First-principles data

transition-state theory on ωB97M-V//r2SCAN+rVV10 run on Si(100)-2×1 fully covered by H–Si–Si–OH dimers with the same orientation along the row, reaction O-H* + Hf(NEtMe)4 → O-Hf(NEtMe)3* + HNEtMe (Hf(NEtMe)4 = tetrakis(ethylmethylamido)hafnium), 1.18 nm² cell, gas at 10 Pa (remark: r2SCAN+rVV10 missed its lab check on sticking probabilities; an upper limit; crowded by its periodic images; no saddle was found) finished: log10 of the net turnover frequency in s⁻¹ at 150 °C, neglecting competing reactions = 4.1, log10 of the net turnover frequency in s⁻¹ at 250 °C, neglecting competing reactions = 4.1, log10 of the net turnover frequency in s⁻¹ at 350 °C, neglecting competing reactions = 4.0, log10 of the net turnover frequency in s⁻¹ at 450 °C, neglecting competing reactions = 4.0
transition-state theory on rev-vdW-DF2//r2SCAN+rVV10 run on (0001)-oriented Ru with a (2×2) superstructure of hcp-bound O (one O per four surface Ru atoms), reaction [C6H5N]* + Hf(NMe2)4 → NMe2* + [C6H5N]Hf(NMe2)3 (Hf(NMe2)4 = tetrakis(dimethylamido)hafnium) at a full inhibitor layer of aniline (bound by aniline → C6H6N* + ½ H2; 4.0 per nm²), less one molecule per cell,, 1.76 nm² cell, gas at 10 Pa (remark: not checked against measurements; the top may be a constrained point on the way into the layer; what leaves is a radical; with estimated vibrations) finished: log10 of the net turnover frequency in s⁻¹ at 150 °C, neglecting competing reactions = -26.9, log10 of the net turnover frequency in s⁻¹ at 250 °C, neglecting competing reactions = -22.9, log10 of the net turnover frequency in s⁻¹ at 350 °C, neglecting competing reactions = -20.0